Task: estimate the MACE-MPA-0 (machine-learned potential) result for ErNbS4 (space group I-4m2).
Answer: lowest optical phonon frequency at Γ (imaginary shown as negative) -182.9 1/cm

Q: What does HSE06 give for As3PPb6 (space group R-3m)?
A: The computed band gap Eg is 0.0 eV.

Task: estimate the MACE-MPA-0 (machine-learned potential) result for SiTi (space group Cmmm).
Answer: lowest optical phonon frequency at Γ (imaginary shown as negative) 147.9 1/cm

Task: estimate the rSCAN result for O3TiV (space group R-3) (remark: not the ground state).
Answer: magnetization M 0.6 μ_B/atom

Q: What does PBEsol give for Sn3As2 (space group Pn-3m) (on the lattice of Zn3As2)?
A: The mean nearest-neighbour distance is 2.528 Å and the average Sn-site bond length (4 nearest neighbors) is 2.528 Å.

Q: What does PBE give for Cs2O (space group R-3m) (remark: without LO-TO splitting)?
A: The maximum zone-center phonon frequency (no LO-TO splitting) is 272 1/cm.

Q: What does PET-OMAD-S (machine-learned potential) give for MoN2Nb (space group R-3m) (remark: doubtful: it relaxed to a cell whose proportions differ from the given one's by over 8%; without LO-TO splitting)?
A: The maximum zone-center phonon frequency (no LO-TO splitting) is 552 1/cm.

Task: estimate the MACE-MPA-0 (machine-learned potential) result for AlP (space group P-6m2).
Answer: heat of formation -0.2 eV atom⁻¹
Experimentally, AlP (F-43m) has a formation enthalpy of -0.8628 eV/atom (single crystal, 298 K).